According to HSE06 + spin-orbit coupling, conduction electrons in SnBa2S4 [P2_1/c, #14] has a Seebeck coefficient at 900 K (doping 1e+18 per cm³) of -556 μV/K, a Seebeck coefficient at 900 K (doping 1e+19 per cm³) of -360 μV/K, a Seebeck coefficient at 900 K (doping 1e+20 per cm³) of -180 μV/K and a Seebeck coefficient at 900 K (doping 1e+21 per cm³) of -64 μV/K.
According to r²SCAN + spin-orbit coupling, conduction electrons in ordered GaAl2O5 [Pnnm, #58] has a Seebeck coefficient at 900 K (doping 1e+18 per cm³) of -725 μV/K, a Seebeck coefficient at 900 K (doping 1e+19 per cm³) of -527 μV/K, a Seebeck coefficient at 900 K (doping 1e+20 per cm³) of -329 μV/K and a Seebeck coefficient at 900 K (doping 1e+21 per cm³) of -136 μV/K.
According to r²SCAN + spin-orbit coupling, electrons in BaC2 [C2/c] has a Seebeck coefficient at 900 K (doping 1e+18 per cm³) of -579 μV/K, a Seebeck coefficient at 900 K (doping 1e+19 per cm³) of -382 μV/K and a Seebeck coefficient at 900 K (doping 1e+20 per cm³) of -194 μV/K.
According to r²SCAN + spin-orbit coupling, holes in ScLu3O6 [R-3, #148] (remark: The holes are so heavy that they may hop rather than move in bands, which the calculation assumes) has a Seebeck coefficient at 900 K (doping 1e+18 per cm³) of 867 μV/K, a Seebeck coefficient at 900 K (doping 1e+19 per cm³) of 668 μV/K, a Seebeck coefficient at 900 K (doping 1e+20 per cm³) of 470 μV/K and a Seebeck coefficient at 900 K (doping 1e+21 per cm³) of 273 μV/K.